First-principles data

ordered BiSbSe1.5Te1.5 (C2/m, #12), point defect Se(i)^{0}, simulation box of 30 atoms | r²SCAN+D3(BJ) | computed largest energy gap near the Fermi level: 0.454 eV | computed occupied-unoccupied gap: 0.454 eV
CdNiF6 (R-3, #148) | EV93 | computed largest energy gap near the Fermi level: 1.631 eV | computed occupied-unoccupied gap: 1.631 eV